Relaxed structures from a DFT study of Si on Al's site next to Zn on Al's site in Al2O3 (R-3c)

They can include metastable forms and reference structures, such as a clean host or a free molecule. Learned potentials proposed many of the starting structures, and made any amorphous part.

A periodic cell (Al74O114SiZn, charge -2), relaxed in DD-r2SCAN (32.2% exact exchange):
190
Lattice="4.7188 10.8976 -4.2966 7.0782 -9.5354 -4.2966 -11.797 -1.3622 -4.2966" pbc="T T T"
O -0.726 -1.464 -11.827
O 1.628 0.107 -11.84
O -0.95 1.365 -11.792
Al 0.005 0.004 -10.983
Al 2.359 1.366 -10.568
Al -0.001 -2.721 -10.502
Al -2.356 1.358 -10.499
O -1.624 -5.268 -9.655
O -3.81 -4.074 -9.66
O 0.915 -4.074 -9.661
O -1.639 -2.808 -9.672
O 3.077 -2.836 -9.672
O -3.995 -1.258 -9.661
O 0.723 -1.255 -9.681
O 5.446 -1.251 -9.669
O -1.444 -0.006 -9.673
O 3.273 0.003 -9.697
O -3.979 1.243 -9.687
O 0.724 1.247 -9.69
O 5.442 1.251 -9.673
O -1.627 2.84 -9.677
O 3.08 2.836 -9.688
O -3.798 4.064 -9.668
O 0.914 4.092 -9.672
O -1.631 5.332 -9.667
Al -4.717 -5.448 -8.831
Al 0.018 -5.436 -8.803
Al -2.352 -1.35 -8.826
Al 7.066 -1.363 -8.828
Al 2.36 -1.344 -8.841
Al -4.705 2.706 -8.825
Al 0.02 2.716 -8.835
Al 4.703 2.716 -8.833
Al -2.361 6.791 -8.82
Al -2.35 -4.074 -8.354
Al 2.364 -4.077 -8.357
Al -4.722 -0.021 -8.356
Al 0.018 0.011 -8.353
Al 4.701 0.01 -8.355
Al 9.426 0.002 -8.356
Al -2.343 4.081 -8.354
Al 2.359 4.069 -8.353
Al -4.733 -8.179 -8.319
Al -4.707 8.166 -8.318
O 3.817 -1.399 -7.577
O -5.296 1.482 -7.551
O -0.753 1.479 -7.567
O 4.017 4.002 -7.566
O -0.915 -9.533 -7.543
O -3.109 -8.277 -7.507
O -5.447 -6.696 -7.516
O -0.684 -6.656 -7.459
O -3.266 -5.449 -7.528
O 1.465 -5.41 -7.482
O -5.433 -4.205 -7.521
O -0.72 -4.171 -7.509
O 3.998 -4.196 -7.52
O -3.075 -2.614 -7.515
O 1.632 -2.617 -7.52
O 6.355 -2.614 -7.52
O -5.639 -1.371 -7.503
O -0.907 -1.356 -7.516
O 8.518 -1.356 -7.519
O -3.073 -0.122 -7.521
O 1.639 -0.121 -7.546
O 6.349 -0.111 -7.515
O 4.003 1.48 -7.538
O 8.702 1.465 -7.521
O -3.239 2.747 -7.512
O 1.438 2.725 -7.537
O 6.17 2.724 -7.518
O -5.45 3.978 -7.519
O -0.717 3.984 -7.52
O 8.701 3.978 -7.517
O -3.074 5.546 -7.513
O -7.807 5.579 -7.524
O 1.639 5.559 -7.518
O -5.634 6.805 -7.514
O -0.903 6.797 -7.514
O -3.068 8.029 -7.491
Zn -7.041 1.409 -6.777
Al -7.078 -6.818 -6.679
Al -2.345 -6.816 -6.69
Al 2.35 -6.811 -6.685
Al -4.705 -2.734 -6.684
Al 0.003 -2.713 -6.675
Al 4.717 -2.716 -6.692
Al 9.431 -2.707 -6.685
Al -2.356 1.364 -6.691
Al 7.072 1.365 -6.676
Al -4.717 5.438 -6.679
Al 0.008 5.441 -6.675
Al 4.702 5.445 -6.686
Al -2.365 9.544 -6.694
Al 2.362 1.358 -6.505
Al 2.353 -9.536 -6.207
Al -4.711 -5.454 -6.207
Al 0.003 -5.443 -6.188
Al 4.685 -5.428 -6.21
Al -7.019 -1.4 -6.183
Al -2.352 -1.353 -6.201
Al 2.357 -1.369 -6.241
Al 7.068 -1.358 -6.203
Al -4.713 2.718 -6.199
Al 0.004 2.719 -6.229
Al 4.716 2.724 -6.223
Al -9.418 2.806 -6.171
Al -2.356 6.811 -6.197
Al 2.357 6.809 -6.207
Al 7.07 6.76 -6.204
O 3.124 0.019 -5.504
O 0.831 1.357 -5.478
O 3.122 2.689 -5.474
O 3.078 -8.066 -5.368
O 0.922 -6.813 -5.363
O 5.566 -6.774 -5.36
O 3.068 -5.556 -5.366
O 7.78 -5.558 -5.375
O -1.639 -5.549 -5.365
O -8.722 -4.07 -5.353
O -3.978 -3.986 -5.374
O 0.717 -3.969 -5.356
O 5.443 -3.974 -5.373
O -6.13 -2.77 -5.363
O -1.447 -2.715 -5.363
O 3.272 -2.746 -5.388
O -3.988 -1.48 -5.366
O 0.726 -1.472 -5.36
O 5.44 -1.481 -5.374
O -1.631 0.11 -5.368
O -3.793 1.35 -5.366
O 5.635 1.359 -5.362
O -1.641 2.618 -5.375
O -3.984 4.208 -5.373
O 0.719 4.199 -5.363
O 5.449 4.201 -5.371
O -1.443 5.45 -5.364
O 3.265 5.462 -5.393
O 0.723 6.705 -5.368
O 5.433 6.699 -5.371
O 3.078 8.286 -5.372
O 0.903 9.528 -5.37
O -8.594 -1.678 -5.292
O -6.357 0.052 -5.308
O -6.257 2.682 -5.272
O -8.526 1.624 -5.166
Al -9.408 0.04 -4.703
Al 4.621 -0.003 -4.591
Al 0.062 0.067 -4.575
Al 2.382 4.014 -4.579
Al 4.701 -8.165 -4.524
Al -2.35 -4.091 -4.531
Al 2.356 -4.084 -4.533
Al -4.726 -0.007 -4.529
Al -2.358 4.082 -4.539
Al 4.717 8.172 -4.53
Al 2.348 -6.814 -4.06
Al -4.716 -2.738 -4.057
Al 0 -2.702 -4.057
Al 4.723 -2.735 -4.07
Al -7.065 1.397 -4.089
Al -2.357 1.354 -4.072
Al 0.006 5.444 -4.056
Al 4.702 5.453 -4.068
O 3.933 1.138 -3.29
O 3.704 4.187 -3.254
O 1.632 -5.342 -3.217
O -0.912 -4.071 -3.224
O 3.806 -4.104 -3.23
O -3.082 -2.838 -3.222
O 1.636 -2.847 -3.217
O -5.431 -1.272 -3.208
O 4.001 -1.306 -3.218
O -0.717 -1.241 -3.205
O -3.272 -0.006 -3.221
O 1.469 -0.012 -3.196
O -5.434 1.244 -3.206
O -0.726 1.251 -3.217
O -3.09 2.833 -3.228
O 1.599 2.795 -3.225
O -0.928 4.088 -3.222
O 1.597 5.351 -3.191
Si 2.376 1.357 -2.749
Al -2.373 -1.368 -2.388
Al 2.404 -1.457 -2.33
Al -0.084 2.738 -2.337
Al -0.06 -0.029 -1.882
O 0.918 -1.373 -1.073
O -1.679 -0.119 -1.067
O 0.512 1.461 -0.993

A periodic cell (Al74O114SiZn), relaxed in r2SCAN:
190
Lattice="4.7594 10.9914 -4.332 7.1392 -9.6175 -4.332 -11.8986 -1.3739 -4.332" pbc="T T T"
O -0.739 -1.48 -11.914
O 1.647 0.117 -11.914
O -0.927 1.358 -11.94
Al 0 0.002 -11.075
Al -0.006 -2.739 -10.589
Al -2.378 1.361 -10.602
Al 2.374 1.378 -10.583
O -1.636 2.871 -9.864
O -3.836 4.102 -9.864
O -1.669 5.392 -9.864
O -3.835 -4.118 -9.756
O 0.915 -4.119 -9.75
O -4.03 -1.263 -9.752
O -1.464 0.001 -9.752
O -4.028 1.257 -9.758
O 0.718 1.271 -9.752
O 3.113 2.862 -9.751
O 0.924 4.127 -9.758
O -1.655 -5.384 -9.743
O -1.653 -2.858 -9.749
O 3.095 -2.844 -9.72
O 0.724 -1.256 -9.745
O 5.488 -1.259 -9.747
O 3.299 0.01 -9.737
O 5.493 1.267 -9.745
Al -4.765 -5.476 -8.924
Al 0 -5.496 -8.909
Al -2.383 -1.375 -8.905
Al 2.373 -1.364 -8.897
Al 7.139 -1.375 -8.909
Al -4.73 2.75 -8.913
Al -0.018 2.772 -8.913
Al 4.764 2.752 -8.905
Al -2.393 6.842 -8.913
Al -4.777 -8.244 -8.42
Al -2.382 -4.126 -8.426
Al 2.382 -4.115 -8.424
Al -4.768 0.002 -8.418
Al -0.003 0.01 -8.426
Al 4.76 0 -8.421
Al 9.516 0.004 -8.426
Al 2.381 4.114 -8.418
Al -4.754 8.249 -8.418
Zn -2.38 4.122 -8.15
O -0.93 -9.604 -7.577
O -3.125 -8.349 -7.581
O -0.732 -6.756 -7.583
O -3.324 -5.513 -7.592
O 1.458 -5.492 -7.586
O -5.473 -4.23 -7.608
O -0.735 -4.234 -7.584
O 4.032 -4.233 -7.583
O -3.109 -2.648 -7.582
O 1.648 -2.638 -7.57
O 6.412 -2.639 -7.587
O -5.685 -1.38 -7.582
O -0.923 -1.372 -7.583
O 3.837 -1.373 -7.57
O 8.598 -1.369 -7.584
O -3.116 -0.135 -7.578
O 1.648 -0.114 -7.578
O 6.413 -0.11 -7.583
O -5.531 1.463 -7.585
O -0.744 1.496 -7.603
O 4.046 1.485 -7.577
O 8.785 1.512 -7.592
O -3.389 2.616 -7.554
O 1.497 2.722 -7.585
O 6.23 2.759 -7.581
O -5.472 4.017 -7.603
O -0.572 4.001 -7.554
O 4.037 4.01 -7.582
O -7.867 5.606 -7.583
O 1.674 5.613 -7.578
O -3.179 5.748 -7.554
O -5.699 6.887 -7.578
O -0.925 6.851 -7.603
O -3.107 8.179 -7.585
O -5.582 -6.777 -7.548
O 8.82 4.1 -7.548
Al -2.381 -6.874 -6.738
Al 2.376 -6.865 -6.744
Al -4.762 -2.749 -6.743
Al -0.005 -2.747 -6.744
Al 4.764 -2.748 -6.744
Al 9.522 -2.745 -6.744
Al -2.382 1.347 -6.735
Al -7.154 1.365 -6.741
Al 2.394 1.366 -6.741
Al 7.135 1.376 -6.738
Al -4.782 5.51 -6.735
Al 0.023 5.507 -6.735
Al 4.76 5.494 -6.743
Al -2.381 9.634 -6.741
Si -7.14 -6.87 -6.617
Al 2.385 -9.613 -6.25
Al -4.75 -5.488 -6.27
Al -0.005 -5.498 -6.261
Al 4.759 -5.496 -6.266
Al -7.14 -1.381 -6.251
Al -2.385 -1.384 -6.257
Al 2.38 -1.381 -6.25
Al 7.139 -1.369 -6.261
Al -4.766 2.721 -6.259
Al -9.526 2.75 -6.25
Al 0.026 2.756 -6.259
Al 4.765 2.75 -6.251
Al -2.4 6.888 -6.259
Al 2.39 6.87 -6.257
Al 7.126 6.874 -6.27
O 3.12 -8.12 -5.398
O 0.925 -6.867 -5.42
O 5.677 -6.87 -5.421
O -1.652 -5.606 -5.42
O 3.11 -5.604 -5.421
O 7.851 -5.603 -5.398
O -8.797 -4.011 -5.426
O -4.029 -4.016 -5.42
O 0.723 -4.01 -5.424
O 5.49 -4.014 -5.421
O -6.221 -2.761 -5.42
O 3.306 -2.765 -5.398
O -1.459 -2.75 -5.417
O -8.796 -1.483 -5.419
O -4.035 -1.493 -5.413
O 0.73 -1.488 -5.411
O 5.488 -1.49 -5.42
O -6.418 0.104 -5.405
O -1.651 0.105 -5.418
O 3.109 0.104 -5.413
O -8.604 1.376 -5.413
O -3.845 1.355 -5.388
O 0.924 1.372 -5.415
O 5.681 1.368 -5.419
O -6.414 2.635 -5.415
O -1.651 2.637 -5.429
O 3.118 2.633 -5.405
O -4.03 4.233 -5.429
O 0.748 4.236 -5.388
O 5.501 4.237 -5.42
O -1.459 5.495 -5.429
O 3.31 5.496 -5.413
O 0.734 6.762 -5.418
O 5.492 6.762 -5.42
O 3.11 8.355 -5.417
O 0.923 9.62 -5.411
Al 4.778 -8.249 -4.592
Al -2.378 -4.124 -4.573
Al 2.365 -4.136 -4.592
Al -9.526 0.002 -4.573
Al -4.765 -0.011 -4.565
Al -0.001 0 -4.577
Al 4.76 -0.007 -4.573
Al -2.38 4.122 -4.585
Al 2.391 4.122 -4.565
Al 4.76 8.246 -4.573
Al 2.387 -6.856 -4.088
Al -4.768 -2.755 -4.094
Al 4.767 -2.762 -4.088
Al 0.004 -2.748 -4.094
Al -7.14 1.375 -4.089
Al -2.388 1.372 -4.092
Al 2.378 1.372 -4.089
Al 0.005 5.49 -4.092
Al 4.769 5.492 -4.094
O 1.639 -5.373 -3.276
O -3.111 -2.861 -3.251
O 1.676 -2.869 -3.26
O -0.726 -1.267 -3.252
O 1.457 -0.004 -3.251
O -0.733 1.261 -3.255
O -3.111 2.86 -3.251
O -0.923 4.12 -3.251
O 3.9 -4.193 -3.216
O -0.913 -4.116 -3.25
O -5.486 -1.264 -3.246
O 4.033 -1.28 -3.249
O -3.3 -0.002 -3.238
O 4.022 1.248 -3.245
O -5.491 1.262 -3.238
O 1.651 2.858 -3.238
O 3.836 4.125 -3.246
O 1.65 5.387 -3.238
Al -2.379 -1.379 -2.412
Al 2.383 -1.373 -2.406
Al -0.003 2.743 -2.412
Al 0.003 -0.003 -1.929
O 0.92 -1.375 -1.088
O -1.649 -0.116 -1.092
O 0.724 1.487 -1.088

A periodic cell (Al74O114SiZn, charge -2), relaxed in r2SCAN:
190
Lattice="4.7594 10.9914 -4.332 7.1392 -9.6175 -4.332 -11.8986 -1.3739 -4.332" pbc="T T T"
O -0.732 -1.477 -11.924
O 1.642 0.108 -11.936
O -0.958 1.377 -11.889
Al 0.004 0.004 -11.075
Al 2.38 1.378 -10.652
Al -0.001 -2.745 -10.586
Al -2.376 1.37 -10.583
O 3.104 -2.861 -9.752
O -1.653 -2.833 -9.751
O 0.729 -1.266 -9.761
O -1.457 -0.006 -9.752
O 3.302 0.003 -9.776
O -4.014 1.254 -9.767
O 0.73 1.257 -9.769
O 5.489 1.262 -9.753
O -1.642 2.864 -9.756
O 3.106 2.86 -9.767
O 0.922 4.128 -9.751
O -1.638 -5.314 -9.734
O -3.842 -4.109 -9.739
O 0.923 -4.109 -9.74
O -4.03 -1.269 -9.74
O 5.493 -1.262 -9.749
O -3.831 4.099 -9.748
O -1.646 5.378 -9.747
Al -4.758 -5.495 -8.906
Al 0.018 -5.482 -8.877
Al -2.372 -1.362 -8.9
Al 2.38 -1.355 -8.916
Al 7.127 -1.374 -8.903
Al -4.746 2.729 -8.9
Al 0.02 2.739 -8.91
Al 4.743 2.74 -8.908
Al -2.381 6.849 -8.894
Al -4.773 -8.249 -8.385
Al -2.37 -4.11 -8.421
Al 2.384 -4.112 -8.424
Al -4.764 -0.022 -8.422
Al 0.018 0.011 -8.419
Al 4.742 0.011 -8.421
Al 9.507 0.002 -8.422
Al -2.364 4.116 -8.42
Al 2.379 4.105 -8.419
Al -4.748 8.237 -8.384
O -0.923 -9.615 -7.604
O -3.137 -8.349 -7.566
O -5.494 -6.754 -7.578
O -3.294 -5.496 -7.59
O -5.48 -4.241 -7.583
O -0.727 -4.207 -7.571
O 4.033 -4.233 -7.582
O -3.102 -2.636 -7.577
O 1.646 -2.64 -7.581
O 6.41 -2.637 -7.582
O -5.686 -1.383 -7.564
O -0.915 -1.368 -7.578
O 3.85 -1.412 -7.641
O 8.591 -1.367 -7.58
O -3.099 -0.123 -7.583
O 1.653 -0.123 -7.608
O 6.405 -0.112 -7.577
O -5.342 1.495 -7.613
O -0.761 1.492 -7.63
O 4.038 1.493 -7.6
O 8.778 1.478 -7.583
O 1.45 2.749 -7.599
O 6.224 2.748 -7.579
O -3.268 2.77 -7.575
O -5.497 4.011 -7.581
O -0.724 4.019 -7.581
O 4.052 4.037 -7.629
O 8.777 4.012 -7.58
O -7.874 5.627 -7.586
O -3.101 5.594 -7.575
O 1.654 5.608 -7.58
O -5.682 6.863 -7.576
O -0.911 6.855 -7.576
O -3.094 8.099 -7.553
O -0.69 -6.713 -7.521
O 1.477 -5.457 -7.543
Zn -7.103 1.421 -6.843
Al -2.385 9.626 -6.75
Al -7.14 -6.877 -6.737
Al -2.365 -6.874 -6.747
Al 2.371 -6.87 -6.742
Al -4.745 -2.758 -6.74
Al 0.003 -2.737 -6.732
Al 4.758 -2.739 -6.749
Al 9.512 -2.731 -6.742
Al -2.377 1.376 -6.749
Al 7.133 1.377 -6.732
Al -4.758 5.485 -6.736
Al 0.008 5.488 -6.732
Al 4.742 5.492 -6.744
Al 2.383 1.37 -6.558
Al 2.373 -9.618 -6.256
Al -4.752 -5.501 -6.256
Al 4.725 -5.475 -6.259
Al 2.377 -1.381 -6.291
Al 7.129 -1.37 -6.252
Al 0.004 2.742 -6.279
Al 4.757 2.747 -6.272
Al 7.131 6.819 -6.253
Al 2.377 6.867 -6.256
Al 0.003 -5.491 -6.237
Al -7.078 -1.41 -6.232
Al -2.372 -1.364 -6.249
Al -4.757 2.74 -6.248
Al -9.498 2.829 -6.22
Al -2.376 6.87 -6.246
O 3.149 0.019 -5.55
O 0.84 1.37 -5.524
O 3.15 2.711 -5.519
O 3.105 -8.135 -5.413
O 0.931 -6.872 -5.407
O 5.615 -6.833 -5.405
O -1.654 -5.596 -5.409
O 3.095 -5.604 -5.41
O 7.847 -5.606 -5.419
O -8.796 -4.103 -5.398
O -4.013 -4.02 -5.418
O 0.723 -4.003 -5.4
O 5.49 -4.009 -5.417
O -6.183 -2.793 -5.407
O 3.3 -2.77 -5.432
O -1.459 -2.738 -5.406
O -4.022 -1.493 -5.409
O 0.732 -1.484 -5.404
O 5.487 -1.494 -5.419
O -6.411 0.054 -5.351
O -1.645 0.112 -5.412
O -3.827 1.362 -5.411
O 5.684 1.37 -5.405
O -1.655 2.64 -5.42
O -4.019 4.243 -5.417
O 0.726 4.235 -5.407
O 5.496 4.237 -5.414
O -1.456 5.497 -5.408
O 3.294 5.509 -5.437
O 0.729 6.763 -5.412
O 5.48 6.757 -5.415
O 3.104 8.357 -5.415
O 0.911 9.61 -5.415
O -8.669 -1.689 -5.335
O -6.314 2.705 -5.315
O -8.603 1.635 -5.206
Al -9.49 0.039 -4.74
Al 4.741 -8.235 -4.563
Al -2.37 -4.126 -4.57
Al 2.376 -4.119 -4.573
Al -4.766 -0.006 -4.568
Al 4.659 -0.004 -4.633
Al 0.064 0.07 -4.615
Al 2.403 4.047 -4.62
Al -2.379 4.117 -4.579
Al 4.758 8.243 -4.57
Al 2.368 -6.873 -4.092
Al -4.757 -2.761 -4.088
Al 4.763 -2.759 -4.102
Al 0 -2.725 -4.088
Al -7.126 1.409 -4.125
Al -2.377 1.365 -4.104
Al 0.008 5.491 -4.087
Al 4.743 5.5 -4.1
O -0.92 -4.106 -3.251
O 3.839 -4.139 -3.257
O 3.97 1.146 -3.319
O 1.611 2.823 -3.253
O -3.117 2.857 -3.255
O 3.736 4.223 -3.28
O 1.646 -5.388 -3.243
O -3.109 -2.863 -3.248
O 1.65 -2.872 -3.244
O -5.477 -1.283 -3.235
O -0.723 -1.252 -3.23
O 4.035 -1.317 -3.245
O -3.3 -0.006 -3.248
O 1.481 -0.014 -3.224
O -5.481 1.255 -3.234
O -0.732 1.262 -3.244
O -0.936 4.123 -3.249
O 1.611 5.398 -3.217
Si 2.399 1.371 -2.765
Al 2.425 -1.468 -2.353
Al -2.393 -1.38 -2.41
Al -0.084 2.762 -2.359
Al -0.06 -0.03 -1.897
O 0.926 -1.385 -1.081
O -1.692 -0.12 -1.076
O 0.519 1.473 -1
